Computed values

LaBi4Fe5O15 (P1); r2SCAN+U, with HSE06's ε∞; ω_max(Γ) with LO–TO splitting: 670 cm^-1
PbSnTeSe (R3m); HSE06+D3; theoretical energy gap: 0.3 eV
In3AsP2 (Imm2); DFT (r2SCAN); cell volume per atom: 27 Å^3/atom
TlBa5I4(001) surface (I4/m); DFT (r2SCAN); workfunction: 2.0 eV